## Tc1 W3 (Pm-3n, #223)
MACE-MPA-0 (machine-learned potential) results
mean atomic volume: 15.4 Å³/atom

## GeSi7 (P-4m2)
DFT-PBE results
mean atomic volume: 20.8 Å³/atom

## As2 In4 P1 Sb1 (Pm, #6), [010] axis strained uniaxially by -3%
DFT (LDA) results
mean atomic volume: 27.9 Å³/atom

## Pb2SnTiO6 (P4/mmm)
DFT-PBEsol results
mean atomic volume: 12.8 Å³/atom